{"formula": "monoclinic Na2CuNiCl6", "sg": "P21/c, monoclinic", "xc": "a study of an altermagnet's splitting in HSE06 (with r2SCAN+rVV10's k-mesh correction)", "remark": "from a coarse k-mesh", "average altermagnetic spin splitting (HSE06) [eV]": 0.021}
{"formula": "triclinic Sm4Fe3PdO12", "sg": "P-1, triclinic", "xc": "a test of r2SCAN's magnetic order (no splitting calculated)", "average altermagnetic spin splitting (HSE06) [eV]": 0.000}
{"formula": "orthorhombic CaMn2Cl6", "sg": "Pnnm, orthorhombic", "xc": "a study of an altermagnet's splitting in HSE06 (with r2SCAN+U's k-mesh correction)", "average altermagnetic spin splitting (HSE06) [eV]": 0.052}
{"formula": "cubic ZrVF6", "sg": "Fm-3m, cubic", "xc": "a test of r2SCAN's magnetic order (no splitting calculated)", "average altermagnetic spin splitting (HSE06) [eV]": 0.000}
{"formula": "monoclinic FeSc2CrN4", "sg": "C2, monoclinic", "xc": "a study of an altermagnet's splitting in HSE06 (with r2SCAN+rVV10's k-mesh correction)", "remark": "from a coarse k-mesh", "average altermagnetic spin splitting (HSE06) [eV]": 0.103}
{"formula": "monoclinic LiLaReO5", "sg": "C2/c, monoclinic", "xc": "a test of r2SCAN's magnetic order (no splitting calculated)", "average altermagnetic spin splitting (HSE06) [eV]": 0.000}
{"formula": "FeBr3", "sg": "R-3", "xc": "a test of r2SCAN+U+rVV10's magnetic order (no splitting calculated)", "average altermagnetic spin splitting (HSE06) [eV]": 0.000}
{"formula": "calcite-type FeBO3", "sg": "R-3c", "xc": "a study of an altermagnet's splitting in HSE06 (with r2SCAN's k-mesh correction)", "average altermagnetic spin splitting (HSE06) [eV]": 0.056}
{"formula": "orthorhombic SmMoO3", "sg": "Pnma, orthorhombic", "xc": "a study of an altermagnet's splitting in HSE06 (with r2SCAN+U's k-mesh correction)", "remark": "from a coarse k-mesh", "average altermagnetic spin splitting (HSE06) [eV]": 0.018}
{"formula": "orthorhombic perovskite NaMnF3", "xc": "a study of an altermagnet's splitting in HSE06 (with r2SCAN's k-mesh correction)", "remark": "from a coarse k-mesh", "average altermagnetic spin splitting (HSE06) [eV]": 0.002}
{"formula": "orthorhombic PbMnO3", "sg": "Pnma, orthorhombic", "xc": "a test of r2SCAN+U's magnetic order (no splitting calculated)", "average altermagnetic spin splitting (HSE06) [eV]": 0.000}
{"formula": "tetragonal Ba2Fe2O5", "sg": "I-42m, tetragonal", "xc": "a study of an altermagnet's splitting in HSE06 (with r2SCAN+rVV10's k-mesh correction)", "remark": "from a coarse k-mesh", "average altermagnetic spin splitting (HSE06) [eV]": 0.090}